Compound  Symmetry  Method  Result
Si3CGe2  I-4m2  r2SCAN  cell parameter a 3.623 Å; cell parameter along the c axis 15.62 Å; density 3.913 g cm⁻³; mean nearest-neighbour (NN) spacing 2.193 Å; shortest C–neighbor distance in the first coordination shell 2.065 Å; largest C–ligand distance in the first coordination shell 2.065 Å
Ba2Ir2CoRhB4  C222  r2SCAN  cell parameter a 5.454 Å; lattice constant b 11.47 Å; cell parameter along the c axis 5.453 Å; density 8.413 g cm⁻³; mean nearest-neighbour (NN) spacing 2.321 Å